Calculated properties

According to HISS, V_O near the m-HfO2(001)/a-SiO2 interface (3.5 Å into the monoclinic HfO2 from interface 2, at a site bonded to 3 Hf, Fermi level at the VBM of monoclinic HfO2, against O2 molecules) (remark: one site in one model; the defect moves or rebonds away from this site; not checked against measurements) has a formation energy of the +2 charge state of -2.53 eV. According to rev-vdW-DF2, SiClI2 adsorbed on the Si-terminated (112) surface of tetragonal WSi2 (remark: this method missed its lab check) has a formation energy w.r.t. HCl(g) + SiH4(g) + HI(g) + H2(g) of -3.58 eV. At the r²SCAN level, chlorine incorporated in place of oxygen in an amorphous oxide of In, Ga and Zn in the atomic ratio 2:2:1 (site mean, EF set to the CBM, μ values = ½E(Cl2) and ½E(O2)) (remark: a learned potential made the glass; not checked against measurements) shows an energy required to form the defect in charge state +1 of 1.71 eV. At the DD-PBE0 level, nitrogen incorporated in place of oxygen in an amorphous oxide of In, Ga and Zn in the atomic ratio 2:3:1 (on a threefold O site with Ga (1.81, 1.87 Å) and In (2.25 Å) neighbors in the defect-free host, Fermi energy at the conduction band edge, with respect to ½N2 and ½O2) (remark: a learned potential made the glass; not checked against measurements, and a related check on crystals missed; one site in one model) shows an energy required to form the defect in charge state +1 of 6.15 eV and an energy required to form the defect in charge state -1 of 2.93 eV. According to r2SCAN+rVV10//rev-vdW-DF2, flake-C10 adsorbed on Ir(111) (flake-C10: two fused rings of six bare carbon atoms) (remark: the same calculation in rev-vdW-DF2 missed its lab check) has a formation energy referenced to gas-phase CH4 and H2 of 19.28 eV. At the r2SCAN+rVV10//rev-vdW-DF2 level, Rh(CF3C(O)CC(CF3)O) adsorbed on Rh(111) (remark: the same calculation in rev-vdW-DF2 missed its lab check; the slab's lower magnetic state isn't used) shows a ΔEf (vs. Rh(s), H2O(g), CH4(g), HF(g), H2(g)) of 10.55 eV. At the r2SCAN+rVV10//rev-vdW-DF2 level, OH adsorbed on Mo(110) with an Br precoverage of 5.3 nm⁻² (slab cell with a surface area of 1.12 nm²) (remark: the same calculation in rev-vdW-DF2 missed its lab check on clean surfaces) shows a formation energy referenced to gas-phase H2O and H2 of -1.17 eV and an E_ads − E_ads(clean surface), positive if weaker of 0.39 eV. At the HSE06 level, substitutional N on the O site in amorphous Ga-Zn-O (Ga:Zn = 1:2) (former O site (4 × Zn, originally 1.95, 1.97, 2.00, 2.02 Å), EF at CB edge, vs. 1/2 N2 and 1/2 O2) (remark: a learned potential made the glass; not checked against measurements, and a related check on crystals missed; one site in one model) shows an energy required to form the defect in charge state +1 of 5.76 eV and an energy required to form the defect in charge state -1 of 3.74 eV.